{"compound": "AlB5N6", "space_group": "Amm2", "method": "rev-vdW-DF2", "remark": "doubtful", "reciprocal of the direction-averaged inverse hole effective mass [m0]": 1.134}
{"compound": "Zn5SSe3Te", "space_group": "Imm2", "method": "GGA-PBEsol", "reciprocal of the direction-averaged inverse hole effective mass [m0]": 0.244}
{"compound": "ordered Zr0.25Ti0.75O2", "space_group": "P2, No. 3", "system": "uniaxial strain ∥ [001]: -0.8%", "method": "GGA-PBEsol", "reciprocal of the direction-averaged inverse hole effective mass [m0]": 2.198, "E(ε) − E(0) [meV atom⁻¹]": 0.509, "stress along the uniaxial loading direction (positive for tension) [GPa]": -1.913}
{"compound": "NaBiHf2O6", "space_group": "R3", "system": "at 4 GPa", "method": "DFT-LDA", "remark": "doubtful", "reciprocal of the direction-averaged inverse hole effective mass [m0]": 2.049}